Calculated properties

Compound	Symmetry	System	Method	Remark	Result
NaKRbSb	P6₃mc	-	HSE06	-	volume 40 Å³ per atom
AlIrSc	P-62m	-	LDA	-	volume 16 Å³ per atom
LiAg₉	Pmmm	-	optPBE-vdW	-	formation energy 0.0 eV per atom
Ti3VCr2N2	P-3m1	-	GGA-PBEsol	-	net magnetic moment 0.1 μB per atom
HfPdSi	Pnma	-3% biaxial strain in the (001) plane	r²SCAN	-	energy relative to the unstrained cell 32.31 meV/atom; mean in-plane stress, positive in tension -11.12 GPa
MgIn2SiN4	I-42m	-	HSE06	-	computed band gap 2.5 eV
MgTlO6Br	P312	on the lattice of MgTlO6I	r²SCAN	doubtful: two programs disagree under PBEsol	mean distance to the nearest neighbour 1.900 Å; mean distance from the Br site to its 6 nearest neighbours 1.817 Å
GaRh₂Mn	Fm-3m	noncoplanar tetrahedral spin state	LDA	-	largest spin moment on one atom 3.396 μB; energy relative to the parallel start 52.69 meV per Mn atom
NiCo₄Fe₅	P4/m	-	MEAM (force field)	without LO-TO splitting	highest zone-center phonon frequency 298 cm⁻¹
Co₅Cu	Cmmm	-	optB88-vdW	-	net magnetic moment 1.3 μB per atom
Ta2NbW8	C2/m	at 3 GPa	GGA-PBEsol	-	volume 16 Å³ per atom
PdMnYP₂	I-4m2	same cell size and shape as YMnNiP₂	PBEsol+DMFT	-	largest lasting moment of a d shell in the paramagnet 0.761 μB; largest instantaneous moment of a d shell 2.011 μB; mass enhancement of the quasiparticles 1.583